Computed values

r²SCAN ΔSCF predicts that Se on Si's site next to interstitial Ni in diamond cubic Si (Fd-3m) (charge 0, atom: Se with 4 Si at 2.48 to 2.65 Å, part of the defect) (remark: such values missed their lab check, which had only other elements; one k-point can split like atoms by about 0.3 eV; less sure, as charge may have moved towards the hole) has a Se 3d core-level shift with respect to Se_Si in the 0 charge state of -0.07 eV and a Se 3d XPS shift due to final-state effects (referenced to selenium substituting for silicon in the 0 charge state) of 0.02 eV.
HSE06 ΔSCF on r²SCAN geometries gives gold incorporated on the zinc sublattice in cubic zinc monoselenide (charge -1, atom: Se with 3 Zn at 2.41 Å and 1 Au at 2.58 Å, 2.6 Å from the defect) (remark: such values missed their lab check, which had only other elements) a Se 3d core-level shift relative to the perfect crystal of -0.71 eV.